PW91 gives the (110) surface of B2 ScRu (Pm-3m) (d_slab = 13.6 Å) (remark: doubtful: it includes the strain energy of another functional's geometry) a specific surface energy of 1.81 J/m².
DFT (PBEsol) gives the (010) surface of monoclinic As5 Ga3 In2 (Cm) (d_slab = 6.2 Å) a specific surface energy of 0.64 J/m².
HSE06 hybrid DFT gives the (110) surface of zinc-blende InSb (F-43m) (6.9 Å film) an IP of 4.92 eV. Measurements on it find an ionisation energy of 4.77 eV (single crystal, (110) face, 300 K, p-type, 5e14 cm-3, photoelectric emission).
DFT (PBEsol) gives CdAg3 (Pm-3m) (remark: doubtful) a mean density of states in a window of roughly ±0.4 eV centred on E_F of 0.256 states/eV per atom and an enthalpy of mixing ΔH_mix with respect to pure Fm-3m cadmium and Fm-3m silver of -59.43 meV atom⁻¹.
revPBE+D3(BJ) gives monoclinic Bi3 Sb1 Te6 (Cm) a computed largest spacing between adjacent energy levels near the Fermi level of 0.252 eV and a computed occupied-unoccupied gap of 0.252 eV.
DFT (PBEsol) gives a neutral Ti monovacancy in tetragonal N1 Ti1 (I4/mmm) (-1% biaxial (001) strain, 32-atom supercell, N-rich conditions) a defect formation enthalpy ΔH_f of -0.08 eV.
DFT (PBEsol) gives GaB3N2P2 (Cm) a lattice parameter a of 12.05 Å, a unit cell dimension b of 2.884 Å, a c lattice constant of 10.12 Å, a crystal density of 3.636 g/cm^3, a mean nearest-neighbour distance of 1.674 Å and a conventional unit cell angle β of 93.08 °.
DFT (PBE) gives a neutral Hf monovacancy (site 1 of 2) in orthorhombic Hf3 O8 Zr1 (Pmm2) (24-atom simulation cell) a total magnetic moment per cell of 2 μB and a maximum local spin moment of 0.846 μB.
DFT (PBEsol) predicts that rhombohedral In2 N5 Sc3 (R-3m) has a lattice parameter a of 3.222 Å and a c lattice constant of 39.18 Å.
DFT (PBE) predicts that Sb substituting for W in TaWS4 (P-6m2) (1 in 4) has a mean density of states in a window of roughly ±0.4 eV centred on E_F of 0.439 states/eV per atom.
r2SCAN meta-GGA predicts that the (100) surface of orthorhombic Co1 Ni1 Ru1 Si6 (Imm2) (d_slab = 3.8 Å) (remark: doubtful: it includes the strain energy of another functional's geometry) has a specific surface energy of 1.58 J/m².
DFT (PBE) gives Sr-site K in orthorhombic In2 Sr1 (Cmcm) (site fraction 1/8) a lattice parameter a of 5.098 Å, a unit cell dimension b of 8.828 Å, a c lattice constant of 8.169 Å, an average distance from the impurity site to the 14 nearest atoms of 3.667 Å and a relative variation of the volume per atom of 0.707 %.